Simulation summary

Q: What does LAK on r2SCAN geometries give for an O atom (bonded to 1 In and 2 Ga; 2.17 Å from the defect) at interstitial H (charge -1; as a hydroxyl; nearest metals In at 2.7 Å, In at 2.8 Å, In at 2.8 Å, Ga at 2.8 Å and Ga at 2.9 Å) in low-density amorphous InGaZnO4 (4.75 g/cm³) (remark: such values missed their lab check; a learned potential made the glass; it may ionize in a larger cell; metals trap two of the electrons, and in HSE06 such forms are almost never as stable as charge +1; includes a lasting rearrangement of the glass)?
A: The electric quadrupole coupling constant C_Q of the O-17 nucleus is 5.24 MHz.